Formula, Symmetry, Case, Functional, Result
silver calcium cobalt hydride AgCaCoH₆, F4̄3m, -, DFT (r2SCAN), mean electronic relative permittivity 5.201; long-wavelength refractive index (mean over directions) 2.281; birefringence (extraordinary less ordinary index) 0.000
Y-Zn-Ga compound YZnGa, P6₃mc, at 4 GPa, LDA (VWN), density of states within about 0.2 eV of the Fermi level 0.163 states/eV per atom